formula & symmetry & system & functional & remark & result \\
\hline
Ir$_8$Cu$_2$Al$_5$Ga & No. 38 & - & PET-OMAD-S (machine-learned potential) & - & volume 13.2 Å³/atom \\
Ca$_2$GeP$_2$ & No. 36 & - & HSE06 & - & theoretical widest gap near the Fermi level 0.640 eV; theoretical gap between filled and empty levels 0.640 eV \\
Cu$_3$Sn(0001) slab & No. 194 & 8.5 Å film & LDA & - & density of states within about 0.2 eV of the Fermi level 0.276 states/eV per atom \\
SrCF & No. 12 & substitutional B on the C site, 1 in 8 & r2SCAN & - & lattice constant a 7.273 Å; lattice constant b 4.081 Å; lattice constant c 7.206 Å; mean distance from the doped site to its nearest neighbour 1.366 Å; change in volume per atom 0.197 % \\
Al$_8$P$_5$Sb$_3$ & No. 38 & - & r²SCAN+SOC & - & theoretical widest gap near the Fermi level 0.961 eV; theoretical gap between filled and empty levels 0.961 eV \\
CaLa$_2$Cu$_4$Si$_4$ & No. 71 & neutral Cu vacancy defect (4-fold site), 33-atom cell, from the pure elements & HSE06 & doubtful: it includes the strain energy of another functional's geometry & formation energy 1.59 eV \\
WRh$_2$(001) slab & No. 141 & 11.5 Å film & SG4 & - & theoretical band gap 0.00 eV \\
SrScAgSSe$_2$(110) slab & No. 63 & 11.5 Å film & HISS & - & theoretical smallest direct gap 2.791 eV \\
ZrTi$_2$SnSe$_8$ & No. 12 & - & rVV10 & - & volume 24.8 Å³/atom \\
NiAlNO(101) slab & No. 129 & 6.3 Å film & HSE06 & doubtful & theoretical band gap 0.51 eV \\
La$_2$H$_5$(110) slab & No. 141 & 9.7 Å film & HISS & - & work function 1.72 eV \\
K₂LaRuO₆ & Fm-3m & neutral vacancy on the O sublattice (V(O)), 30-atom cell & optB86b-vdW & - & density of states within about 0.4 eV of the Fermi level 0.566 states/eV per atom \\
Mg$_6$Ga$_5$N & No. 167 & substitutional Al on the Ga site (10-fold site), 1 in 10 & r²SCAN+SOC & - & density of states within about 0.4 eV of the Fermi level 0.257 states/eV per atom \\
SnI$_2$ & No. 12 & substitutional Te on the I site (site 2 of 3), 1 in 18 & optB88-vdW & doubtful: the moment doesn't fit the electron count, so bands are partly filled on this k-mesh & net spin moment of the cell 0.750 μB; largest spin moment on one atom 0.338 μB \\
Zr$_6$AlO(11$\bar{2}$0) slab & No. 148 & 12.5 Å film & PBEsol & - & density of states within about 0.2 eV of the Fermi level 1.084 states/eV per atom \\
MgCdSe$_2$(11$\bar{2}$0) slab & No. 166 & 3.9 Å film & LAK & doubtful: it includes the strain energy of another functional's geometry & surface energy 0.40 J/m2 \\
Mo3Se4 & R-3 & N substituting for Se (3-fold site), 1 in 16 & HSE06 & doubtful: it includes the strain energy of another functional's geometry & substitution energy 1.14 eV \\
AuGaSe$_2$(101) slab & No. 121 & 5.1 Å film & PBEsol & - & surface energy 0.31 J/m2 \\
TiV$_2$Si$_6$ & No. 21 & substitutional Nb on the vanadium site, 1 in 8 & MACE-MPA-0 (machine-learned potential) & - & substitution energy -0.21 eV \\
Ga$_2$AlAsSb$_2$ & No. 6 & substitutional Mg on the Ga site (site 1 of 4), 1 in 8 & r²SCAN+D3(BJ)-ATM & - & substitution energy 0.59 eV \\
PdAu$_3$In$_3$Sn$_3$ & No. 156 & - & HSE06 & - & theoretical band gap 0.00 eV \\
Ta$_3$NbO$_{10}$ & No. 1 & neutral Ta vacancy defect (site 1 of 3), 28-atom cell & LDA & - & net spin moment of the cell 1 μB; largest spin moment on one atom 0.446 μB \\
NbS & P3m1 & Ni substituting for Nb, 1 in 18 & PBEsol & - & substitution energy 0.95 eV \\
GeSi$_3$C & No. 8 & neutral C vacancy defect (next to 1 Ge and 3 Si), 40-atom cell, from the pure elements & r²SCAN+SOC & - & formation energy -0.94 eV \\
PtTe2 & P-3m1 & Sn substituting for Te, 8.33% Sn & HSE06 & - & density of states within about 0.4 eV of the Fermi level 0.232 states/eV per atom \\
W$_2$CoRh & No. 1 & - & r2SCAN & - & mean distance from Rh to its 12 nearest neighbours 2.702 Å \\
ScZrIrAg & F-43m & (110) surface, 4.7 Å film & SG4 & - & density of states within about 0.2 eV of the Fermi level 1.006 states/eV per atom \\
Nb$_2$PdAl$_3$ & No. 194 & substitutional Ti on the Nb site, 1 in 12 & PET-MAD-S 1.6 (machine-learned potential) & - & substitution energy 0.09 eV \\
Ag$_2$Cu$_3$(10$\bar{1}$1) slab & No. 166 & 9.4 Å film & PBEsol & - & surface energy 1.26 J/m2 \\
Cd$_7$Se$_2$Te$_5$ & No. 160 & neutral H in an interstitial position, 42-atom cell & r2SCAN & - & largest shift of a host atom 0.592 Å \\
In8P6AsSb & Pm & neutral As interstitial, 32-atom cell & r2SCAN & - & theoretical gap between filled and empty levels 0.000 eV \\
CrN$_2$ & No. 194 & substitutional vanadium on the Cr site, 1 in 18 & revTPSS & doubtful: it includes the strain energy of another functional's geometry & substitution energy -0.64 eV \\